DFT results

Neutral Cu at an interstitial site in perovskite CsCdF3 (supercell size: 40 atoms, reference: pure elements) was studied in GGA-PBE, where its defect formation enthalpy ΔH_f equals 3.9 eV.